| compound | space group | system | functional | specific surface energy [J/m²] |
|---|---|---|---|---|
| Ni2ScSn2Ti | R3m | (0001) surface plane, non-spin-polarized | r2SCAN meta-GGA | 1.47 |
| Ba2AgScO4 | P4/mmm | (001) surface | r2SCAN meta-GGA | 1.14 |